BrCl2ISr2(11-20) (R3m) (7.2 Å film) was studied in HSE06@PBE, where its ionisation energy equals 6.49 eV.
Pb2STe(110) (P4/mmm) (12.6 Å film) was studied in DFT (PBEsol), where its ionisation energy equals 4.48 eV.
Within r2SCAN meta-GGA, GePtZr(110) (F-43m) (4.3 Å film) is found to have an ionisation energy of 4.04 eV.
Within DFT (PBEsol), GeSi3Sn2(11-20) (P3m1) (4.1 Å film, hydrogen-capped) is found to have an ionisation energy of 5.02 eV.
Within vdW-DF-C09, AlIn4Sb5(010) (Cm) (6.9 Å film) is found to have an ionisation energy of 4.64 eV.
Within r2SCAN meta-GGA, a two-dimensional (2D) nanosheet of Hf2S5Se3Zr2 is found to have an ionisation energy of 6.33 eV.
MgO2Zn(10-10) (R-3m) (5.3 Å film) was studied in RPBE+D3, where its ionisation energy equals 4.74 eV.
Within r2SCAN+D4, the (11-20) surface of CuPt-ordered InGaSb2 (R3m) (8.9 Å film) is found to have an ionisation energy of 4.77 eV.
Within revPBE, a two-dimensional (2D) nanosheet of BiSb3Sn2Te8 (Cm) (2 layers) is found to have an ionisation energy of 4.69 eV.
Within r2SCAN+rVV10, beta-YPS(110) (C2/m) (16.1 Å film) is found to have an ionisation energy of 6.56 eV.
A two-dimensional (2D) nanosheet of ClInS4Sb2 (C2/m) (1 layer) was studied in PBE+D3(BJ), where its ionisation energy equals 6.05 eV.
A sheet of MoTe4Br (P-1) (1 layer) was studied in HSE06@PBE, where its ionisation energy equals 5.39 eV.